DFT results

RbSr2NpO6 in P21/c | r²SCAN | r2SCAN band gap without spin-orbit coupling 1.45 eV
K2B10O14(OH)4·H2O in P-1 | HSE06 | calculated min. direct gap 7.78 eV | calculated band gap in the presence of spin-orbit coupling 7.74 eV
CsHgPaCl6 in P-31c | r2SCAN+rVV10 | calculated min. direct gap 1.09 eV | calculated band gap in the presence of spin-orbit coupling 0.96 eV
Li3AgZr2S6 in C2/m | r2SCAN shifted to the HSE06 gap | refractive index along the c axis at 589 nm 2.77 | RI (589 nm, ⊥ bc plane) 3.01 | refractive index nb at 589 nm 3.07